With DFT-r2SCAN, we obtain for an O atom (bonded to 2 In and 1 Ga at 1.90 to 2.11 Å) in amorphous In-Ga-Zn oxide (In:Ga:Zn = 2:1:2) (defect-free, quenched sample 7) (remark: such values missed their lab check; a learned potential made the glass) a quadrupole coupling C_Q of ¹⁷O of 4.13 MHz and a field-gradient asymmetry η of 0.34. Calculations on the etch step CH3F(g) → CH3 (on 3 Ta) + F (on 3 Ta) (CH3F breaking its C-F bond) on bare θ-TaN(0001), Ta-terminated (0.89 nm² cell) with rev-vdW-DF2//r²SCAN+rVV10 (remark: not checked against measurements; a structure isn't fully relaxed; its electronic state is in doubt; the surface is metastable, as it has a lower form) yield an activation barrier (from the adsorbed state) of 0.54 eV, a transition-state energy (relative to the separated reactants) of 0.16 eV, a reverse barrier of 4.40 eV and an overall barrier (largest rise from any state to a later one) of 0.54 eV. With HSE06 ΔSCF on r²SCAN geometries, we obtain for tin at the hafnium position next to tin at the hafnium position in monoclinic hafnia (charge -2, atom: Sn with 7 O at 2.16 to 2.63 Å, part of the defect) (remark: such values missed their lab check, which had only other elements) a core-level Sn 3d binding-energy shift (relative to Sn on Hf's site at charge 0) of -2.39 eV. Calculations on substitutional V on the Si site at the core of a vacancy-type Frank partial in cubic silicon (Fd-3m) (Burgers vector 1/3⟨111⟩, line along ⟨110⟩, fault plane (111), core structure: 5/7 ring, with every atom fourfold, one defect per 15.4 Å of line) with HSE06 on r²SCAN geometries (remark: the same calculation in r2SCAN missed its lab check) yield a binding energy to the dislocation (positive if they attract, Fermi level at mid-gap, charge 0 at the core and -1 in the bulk) of 2.00 eV, a binding energy to the dislocation (positive if they attract, charge 0) of 2.34 eV and a binding energy to the dislocation (positive if they attract, charge -1) of 1.68 eV. With PBE0-D3(BJ)//ωB97X-D3(BJ), we obtain for the bimolecular gas-phase exchange W(CH3)6 + Si2H6 → WH(CH3)5 + CH3SiH2SiH3 (remark: not checked against measurements) a reaction enthalpy at 298 K of -48.2 kJ/mol. With RPBE on r²SCAN geometries, we obtain for titanium diffusing by the vacancy mechanism in tetragonal Nb4N3 (I4/mmm) (on Nb's site, paired with a vacancy of Nb, rich limits set by the pure elements or spontaneous vacancies, ignoring other compounds) (remark: the same calculation in r2SCAN missed its lab check; diffusion in real samples may be far faster) an activation energy of diffusion with equilibrium vacancies (Nb-rich) of 4.61 eV and an activation energy of diffusion with equilibrium vacancies (N-rich) of 3.24 eV. With r²SCAN+rVV10, we obtain for a short-circuited Cr(001)/BaTiO3(001)/Cr(001) capacitor with a tetragonal P4mm film (16 cation planes thick, ending in TiO2 below and BaO above, bcc Cr strained to fit the film, abrupt single-domain model, polarized away from the top interface) (remark: not checked against measurements; carriers spilled into the film in r2SCAN+rVV10, so barriers and fields reflect a pinned band edge, not the interface) an out-of-plane electric field in the film (negative if it opposes the polarization) of 1.5 MV/cm. With HSE06 (relaxed in HSE06) + transition-state theory with r²SCAN prefactors, we obtain for interstitial chlorine in amorphous Ga2O3 (mean over sites) (remark: a learned potential made the glass; not checked against measurements; a lower hop is often missed; one hop doesn't show how mobile it is) a log10 of the lowest-barrier hop's rate per second (charge -1, Cl moves to another place, at 100 °C) of -11.3, a log10 of the lowest-barrier hop's rate per second (charge -1, Cl moves to another place, at 250 °C) of -4.3 and a log10 of the lowest-barrier hop's rate per second (charge -1, Cl moves to another place, at 400 °C) of -0.5. With transition-state theory with Eckart tunneling on ωB97M-V//ωB97X-D3(BJ), we obtain for the protolytic elimination of HCl from NbCl4I + HI to form NbCl3I2 in the gas phase (remark: this method missed its lab check on rates) a log10 of the reaction probability per collision (100 °C, high-pressure limit) of -9.3, a log10 of the reaction probability per collision (200 °C, high-pressure limit) of -8.2, a log10 of the reaction probability per collision (300 °C, high-pressure limit) of -7.5 and a log10 of the reaction probability per collision (400 °C, high-pressure limit) of -7.0. Calculations on interstitial N in HfZrO4 (Pc) (net spin 1 μB at charge +2 and 0 μB at charge +1, in a metastable form at charge +1) with DFT-HSE06 (remark: such barriers missed their lab check, and real ones can be far lower) yield a Marcus capture barrier (electron capture at charge +2) of 0.92 eV. Calculations on chromium at the germanium position in rutile germania (P4_2/mnm) (charge +1, spin 1/2, about D2h symmetry, nucleus: Ge with 6 O at 1.87 to 1.96 Å, 3.46 Å from the atom with the most spin, mean of 4 alike) with PBEsol on HSE06 geometries (remark: the sign means little, as η is near 1) yield a quadrupole coupling eQVzz/h of ⁷³Ge of -17.9 MHz. With LAK with a full core hole on r²SCAN geometries, we obtain for an O atom (neighbours Ga at 1.85 Å (which has 4 O), Ga at 1.94 Å (4 O), Ga at 2.00 Å (5 O), Zn at 2.13 Å (4 O); 3.28 Å from the defect) at an O vacancy (charge +2; the missing O was bonded to 2 Ga and 1 Zn; nearest metals Ga at 2.7 Å, Ga at 3.2 Å, Ga at 3.3 Å, Zn at 3.4 Å and Ga at 3.5 Å) in amorphous oxide of Ga and Zn in the atomic ratio 1:1 (remark: such values missed their lab check; a learned potential made the glass; includes a lasting rearrangement of the glass) a shift of the onset of the O K-edge absorption (relative to the same atom without the defect) of -0.19 eV and a shift of the centroid of the O K-edge absorption (relative to the same atom without the defect) of 0.53 eV.